Task: estimate the r²SCAN result for a carbon–tin defect pair (C_i–Sn_C) in cubic diamond (carbon) (charge -2, Cs symmetry, local vibrational mode: the 6th highest of 6 found about its light atoms, mostly of atoms other than the defect's C) (remark: the defect has a further local mode, which wasn't calculated).
Answer: ω_harm 1398 cm-1

Task: estimate the r2SCAN+rVV10 result for the band of the rock of CH3 bonded to Ga (the lower in wavenumber of 2 such; one mode per cell) at the reacting site after the step GaMe3 → GaMe2* + Me* on clean Mo(110) (1.1 nm² cell) (remark: such values missed their lab check in r2SCAN+rVV10; the product may have lower forms).
Answer: harmonic vibrational wavenumber ν̃ 683 cm-1 and harmonic wavenumber with deuterium substituted for hydrogen 517 cm-1

Q: What does PBEsol give for the band of the antisymmetric deformation of CH3 bonded to O (6 modes per cell) at the reacting site after the step Si-H* + Hf(OMe)4 → Si-Hf(OMe)3* + MeOH on (2×1)-reconstructed Si(100) surface with each dimer atom capped by a single H (1.2 nm² cell) (remark: the product may have lower forms)?
A: The intensity-weighted band centre (harmonic) is 1416 cm-1.

Q: What does r2SCAN+rVV10 give for the band of the bend of CH bonded to two C and Ru (mixed with the C-C stretch of CH bonded to two C and Ru; the highest in wavenumber of 6 such; 2 modes per cell) at the reacting site before the step C5H5* → C5H4* + H* (earlier: Cp is adsorbed alone) on clean Ru(0001) (1.0 nm² cell) (remark: such values missed their lab check in r2SCAN+rVV10)?
A: The intensity-weighted band centre (harmonic) is 1370 cm-1 and the harmonic wavenumber with deuterium substituted for hydrogen is 1245 cm-1.

Q: What does rev-vdW-DF2 give for the band of the Si-N stretch of NH bonded to Hf and Si (mixed with the motion of the slab's own bonds; twist of NH2 bonded to Hf and Si; 2 modes per cell) at the reacting site before the step N-Hf(NH2)(NMe2)2* + NH3 → N-Hf(NH2)2(NMe2)* + HNMe2 (earlier: Hf(NMe2)4 binds at N-H and loses NMe2 as HNMe2, then NH3 replaces the grafted group's NMe2 with NH2, releasing HNMe2) on β-Si3N4(0001) with 6.0 NH2 and 6.0 NH per nm² (1.5 nm² cell) (remark: such values missed their lab check in r2SCAN+rVV10)?
A: The intensity-weighted band centre (harmonic) is 865 cm-1.

Task: estimate the r2SCAN+rVV10 result for the band of the in-plane vibration of H bonded to three Ir (the lower in wavenumber of 2 such; one mode per cell) at the reacting site after the step SiHMe3 → SiMe3* + H* on clean Ir(111) (1.0 nm² cell) (remark: such values missed their lab check in r2SCAN+rVV10; the product may have lower forms).
Answer: harmonic vibrational wavenumber ν̃ 659 cm-1 and harmonic wavenumber with deuterium substituted for hydrogen 466 cm-1

Q: What does r²SCAN give for Mn on Ga's site next to P on N's site in wurtzite GaN [P63mc] (charge +1, Cs but nearly C3v symmetry, local vibrational mode: the 3rd highest of 3, in a phonon gap) (remark: its lab check passed, but had no case like this)?
A: The ω_harm is 433 cm-1.

Q: What does r2SCAN+rVV10 give for a loss peak (mostly the antisymmetric deformation of CH3 bonded to Si) in the infrared difference spectrum (after less before, reacting groups only, field normal to the surface, 20 cm-1 line width) of the step O-SiMe3* + InMe3 → O-InMe2* + SiMe4 (earlier: SiMe3(NMe2) binds at O-H and loses NMe2 as HNMe2) on hydroxylated (101) face of α-cristobalite SiO2 with 4.9 OH nm⁻² present as single silanols (1.6 nm² cell) (remark: such values missed their lab check in r2SCAN+rVV10; the product may have lower forms)?
A: The harmonic vibrational wavenumber ν̃ is 1465 cm-1.

Q: What does PBEsol give for the band of the Al-O stretch of O bonded to Al and Ga (mixed with the Ga-O stretch of O bonded to Al and Ga; one mode per cell) at the reacting site after the step AlMe2* → AlMe* + Me* (earlier: AlMe3 monomer dissociates at its bond to Me) on bare surface of amorphous InGaZnO4 (1.2 nm² cell) (remark: such values missed their lab check in r2SCAN+rVV10; one small patch, and a learned potential made the glass; the product may have lower forms)?
A: The harmonic vibrational wavenumber ν̃ is 922 cm-1.

Q: What does r²SCAN give for a carbon–arsenic defect pair (C_Ge–As_Ge) in diamond-cubic germanium (at the measured lattice, charge -1, C3v symmetry, local vibrational mode: the only one, 2-fold degenerate) (remark: the cell may be too small; may depend on the cell's size and k-points)?
A: The ω_harm is 666 cm-1 and the harmonic LVM frequency (defect carbon as ¹³C instead of ¹²C) is 642 cm-1.

Q: What does HSE06 at r2SCAN's lattice give for B on Mg's site next to Sc on Mg's site in MgO [Fm-3m] (charge 0, C1 symmetry, local vibrational mode: the highest of 2) (remark: its lab check passed, but had no case like this)?
A: The ω_harm is 924 cm-1.

Task: estimate the PBEsol result for the band of the symmetric Mo-Cl stretch of Cl bonded to Mo (mixed with the motion of the slab's own bonds; one mode per cell) at the reacting site before the step O-MoCl4* + H2O → O-MoCl3(OH)* + HCl (earlier: MoCl5 binds at O-H and loses Cl as HCl) on hydroxylated α-Al2O3(0001), with 15.3 bridging OH per nm² (1.4 nm² cell) (remark: such values missed their lab check in r2SCAN+rVV10; less sure, as it couples to atoms that were held).
Answer: harmonic vibrational wavenumber ν̃ 357 cm-1

Task: estimate the HSE06 at r2SCAN's lattice result for an oxygen–carbon defect pair (O_i–C_i) in 4H-silicon carbide [P63mc, no. 186] (4H polytype, charge -2, C1 symmetry, local vibrational mode: the highest of 4 found about its light atoms).
Answer: ω_harm 1354 cm-1

Task: estimate the RPBE at r2SCAN's lattice result for a substitutional aluminum impurity at the lanthanum site (Al_La) in hexagonal lanthanum oxide [P-3m1, no. 164] (charge -1, Cs but nearly C3v symmetry, local vibrational mode: the 3rd highest of 4, mostly of atoms other than the defect's Al) (remark: its lab check passed, but had no case like this).
Answer: ω_harm 644 cm-1

Task: estimate the RPBE at r2SCAN's lattice result for a nitrogen–gallium defect pair (N_O–Ga_Zr) in monoclinic zirconia (charge +4, at a 3-fold site of O, C1 symmetry, local vibrational mode: the 2nd highest of 3, mainly a stretch of O-N) (remark: its lab check passed, but had no case like this; the structure may be metastable in r2SCAN).
Answer: ω_harm 1276 cm-1

Q: What does PBEsol give for the band of the symmetric N-C stretch of CH3 bonded to N (the higher in wavenumber of 2 such; 3 modes per cell) at the reacting site after the step Hf(NMe2)4 → Hf(NMe2)3* + NMe2* on bare AlN(10-10) (0.9 nm² cell) (remark: the product may have lower forms)?
A: The intensity-weighted band centre (harmonic) is 947 cm-1.